Simulation summary

Compound	Space group	Case	Method	Result
AgCuIn2S4	P21	-	ensemble Monte Carlo (on r²SCAN's valleys corrected by HSE06)	average electron velocity over the first 50 nm at 100 kV/cm 3.24 10⁷ cm/s; v$_{drift}$ (electrons, F = 100 kV/cm) 0.95 10⁷ cm/s
CdSbAs	I2$_1$2$_1$2$_1$	temperature: 300	r²SCAN+rVV10	phonon thermal conductivity along the c axis at 300 K from r2SCAN Boltzmann transport calculations 3.46 W/(m K)